Calculated properties

According to SCAN, La3YO6 (space group Pm) ((001) biaxial strain, ε = -1.5%) (remark: doubtful) has a hole effective mass (harmonic mean over directions) of 1.557 mₑ.

At the r²SCAN level, BaSnHf2O6 (space group P4/mmm) shows a hole effective mass (harmonic mean over directions) of 0.540 mₑ.

According to GGA-PBEsol, La2ScAlO6 (space group P4/mmm) (at 10 GPa) (remark: doubtful) has a hole effective mass (harmonic mean over directions) of 0.965 mₑ.

At the GGA-PBE level, Zn2Ga3AlO8 (space group R-3m) shows a hole effective mass (harmonic mean over directions) of 1.939 mₑ.